{"compound": "Zr6Tc5Au", "space_group": "#71", "method": "r2SCAN", "volume [Å³/atom]": 17.9}
{"compound": "MnFe2B4", "space_group": "#71", "method": "r2SCAN", "volume [Å³/atom]": 7.9}